PBEsol+U predicts that Zr3MnO (Pm-3m) (remark: doubtful) has a volume per atom of 17 Å³ per atom. r²SCAN predicts that NbCo3Al2 (P4/mmm) has a DOS within ~0.2 eV of E_F of 0.455 states/eV per atom. PBEsol predicts that Mg4S2SeTe (R3m) (remark: without LO-TO splitting) has a highest optical phonon frequency at Γ of 374 cm-1. HSE06 gives ordered Hf0.5Ti0.5O2 (I41md) (under uniaxial strain of +2.4% in the [001] direction) a volume per atom of 12 Å³ per atom. rVV10 gives TaS2H (R3m) a reciprocal of the direction-averaged inverse hole effective mass of 0.994 m₀, a G_H of 34.72 GPa, a modulus of elasticity (Hill average) of 87.29 GPa, an elastic tensor component C11 of 224.5 GPa and an elastic tensor component C12 of 71.13 GPa. r²SCAN gives La2NiSi (R3m) a DOS within ~0.2 eV of E_F of 0.688 states/eV per atom, an average Fermi velocity of 2.841 10⁵ m/s, an orientationally averaged unscreened plasma frequency of 2.391 eV, an in-plane Drude plasma frequency of 2.452 eV, a direction-averaged ρλ of 27.99 10⁻¹⁶ Ω m² and a resistivity–mean free path product in the basal plane of 25.62 10⁻¹⁶ Ω m². AM05 gives aluminum antimonate (P2/c) (in the unit cell of AlVO4) a calculated smallest direct gap of 3.333 eV. r²SCAN gives AgInSb (P4/nmm) (remark: doubtful) an in-plane Drude plasma frequency of 7.157 eV and an intraband plasma energy for polarisation parallel to the c axis of 6.276 eV.